With r²SCAN shifted to the HSE06 gap, we obtain for gallium orthotantalate (No. 33) a long-wavelength index of refraction of 2.10, an optical permittivity ε_opt of 4.42, a RI at 589 nm of 2.15, a zero-frequency electronic birefringence Δn(0) of 0.053, a birefringence Δn at 589 nm of 0.058 and an Abbe number V_d of 35.
Calculations on RbNdCr2O8 (P-3m1) with r²SCAN shifted to the HSE06 gap yield a long-wavelength index of refraction of 1.87, an optical permittivity ε_opt of 3.48, a RI at 589 nm of 1.94, a zero-frequency electronic birefringence Δn(0) of 0.038, a birefringence Δn at 589 nm of 0.034 and an Abbe number V_d of 17.
With r²SCAN+rVV10 shifted to the HSE06 gap, we obtain for C18H20N2 (No. 14) a long-wavelength index of refraction of 1.79, an optical permittivity ε_opt of 3.21, a RI at 589 nm of 1.84, a zero-frequency electronic birefringence Δn(0) of 0.304, a birefringence Δn at 589 nm of 0.348 and an Abbe number V_d of 21.
Calculations on KNaEuTaO5 (No. 129) with r²SCAN shifted to the HSE06 gap yield a long-wavelength index of refraction of 1.79, an optical permittivity ε_opt of 3.22, a RI at 589 nm of 1.82, a zero-frequency electronic birefringence Δn(0) of 0.023, a birefringence Δn at 589 nm of 0.029 and an Abbe number V_d of 35.
With r²SCAN+rVV10 shifted to the HSE06 gap, we obtain for selenium monosulfide (No. 70) a long-wavelength index of refraction of 2.16, an optical permittivity ε_opt of 4.65, a RI at 589 nm of 2.35, a zero-frequency electronic birefringence Δn(0) of 0.288, a birefringence Δn at 589 nm of 0.427 and a lowest photon energy with direct absorption coefficient α_dir ≥ 1 μm⁻¹ of 2.46 eV.
With r²SCAN shifted to the HSE06 gap, we obtain for AuGeTeO6 (No. 15) a long-wavelength index of refraction of 2.30, an optical permittivity ε_opt of 5.28, a RI at 589 nm of 2.96, a zero-frequency electronic birefringence Δn(0) of 0.550, a birefringence Δn at 589 nm of 1.721 and a lowest photon energy with direct absorption coefficient α_dir ≥ 1 μm⁻¹ of 2.24 eV.
With r²SCAN+U+rVV10 shifted to the HSE06 gap, we obtain for MnGe5Cl12 (C2/m) a long-wavelength index of refraction of 2.16, an optical permittivity ε_opt of 4.68, a RI at 589 nm of 2.25, a zero-frequency electronic birefringence Δn(0) of 0.108, a birefringence Δn at 589 nm of 0.122 and an Abbe number V_d of 18.
Calculations on Cs3Na2Cl5 (No. 71) with r²SCAN+rVV10 shifted to the HSE06 gap yield a long-wavelength index of refraction of 1.63, an optical permittivity ε_opt of 2.66, a RI at 589 nm of 1.65, a zero-frequency electronic birefringence Δn(0) of 0.002, a birefringence Δn at 589 nm of 0.003 and an Abbe number V_d of 49.
With r²SCAN+rVV10 shifted to the HSE06 gap, we obtain for C16H24Cl4N2Pd (No. 5) a long-wavelength index of refraction of 1.71, an optical permittivity ε_opt of 2.92, a RI at 589 nm of 1.74, a zero-frequency electronic birefringence Δn(0) of 0.103, a birefringence Δn at 589 nm of 0.115 and an Abbe number V_d of 30.
With r²SCAN shifted to the HSE06 gap, we obtain for Lu4Hf3O12 (P-1) a long-wavelength index of refraction of 1.99, an optical permittivity ε_opt of 3.97, a RI at 589 nm of 2.02, a zero-frequency electronic birefringence Δn(0) of 0.037, a birefringence Δn at 589 nm of 0.040 and an Abbe number V_d of 50.
Calculations on Sr(BF4)2 (C2/m) with r²SCAN shifted to the HSE06 gap yield a long-wavelength index of refraction of 1.40, an optical permittivity ε_opt of 1.95, a RI at 589 nm of 1.40, a zero-frequency electronic birefringence Δn(0) of 0.008, a birefringence Δn at 589 nm of 0.009 and an Abbe number V_d of 150.
With r²SCAN+rVV10 shifted to the HSE06 gap, we obtain for K2AuAs (No. 63) a long-wavelength index of refraction of 2.68, an optical permittivity ε_opt of 7.19, a RI at 589 nm of 3.46, a zero-frequency electronic birefringence Δn(0) of 0.637, a birefringence Δn at 589 nm of 1.260 and a lowest photon energy with direct absorption coefficient α_dir ≥ 1 μm⁻¹ of 2.04 eV.